PET-OMat-S (machine-learned potential) run on FeCoPtNi [Pmmm], -0.5% biaxial strain in the (001) plane finished: strain energy Es = 0.540 meV/atom, mean in-plane stress (negative in compression) = -1.412 GPa